r2SCAN with HSE06 band edges gives the sodium interstitial in cubic In$_{2}$O$_{3}$ (remark: a lower state may be missing) a max. stable charge state q of 1 e and a minimum stable charge state of 0.00 e.
DD-RSH-CAM predicts that a chlorine-on-sulfur substitution in rhombohedral MoS$_{2}$ (Wyckoff 3a site, 3-fold coordinated by Mo, mean neighbour distance 2.40 Å) (remark: this method missed its lab check) has a max. stable charge state q of 1 e.
HSE06 hybrid DFT gives a chromium-on-cadmium substitution in hawleyite (CdS) (remark: a charge may not be stable; this method missed its lab check) a max. stable charge state q of 2 e.
r2SCAN with HSE06 band edges gives a magnesium-on-titanium substitution in tetragonal BaTiO$_{3}$ (remark: the perfect host is probably unstable at 0 K) a max. stable charge state q of 0.00 e and a minimum stable charge state of -2 e.
HSE06 hybrid DFT predicts that a boron-on-indium substitution in ZnInGaO$_{4}$ (R3m, No. 160) (remark: the carriers may be the host's own; a charge may not be stable; a further charge may be stable) has a max. stable charge state q of 2 e.
HSE06 hybrid DFT predicts that a calcium-on-hafnium substitution in monoclinic HfO$_{2}$ (remark: a charge may not be stable) has a max. stable charge state q of 2 e.
HSE06 hybrid DFT gives the oxygen interstitial in B3 AlP (remark: a further charge may be stable; a lower state may be missing; this method missed its lab check) a max. stable charge state q of 0.00 e and a minimum stable charge state of -2 e.
r2SCAN with HSE06 band edges gives Cr on Ti's site in cubic SrTiO3 (Pm-3m) (remark: a further charge may be stable; this method missed its lab check) a max. stable charge state q of 2 e and a minimum stable charge state of -1 e.